DFT results

hydroxylated Al2O3(0001) of the α phase, with 15.3 bridging OH groups per nm², reaction O-Al(OMe)2* + H2O → O-Al(OH)(OMe)* + MeOH (co-reactant's ligand exchange; following O-H* + Al(OMe)3 → O-Al(OMe)2* + MeOH; the grafted Al is bonded to one O and two OH of the surface), 1.37 nm² cell by r²SCAN+rVV10 -> newly formed Al–O bond distance in the final state 1.79 Å
clean m-HfO2(-111), reaction AlMe2Cl → AlMeCl* + Me* (dissociative adsorption), 1.31 nm² cell by r²SCAN+rVV10 (remark: other bonds change too) -> newly formed Al–O bond distance in the final state 1.78 Å, newly formed C–Hf bond distance in the final state 2.25 Å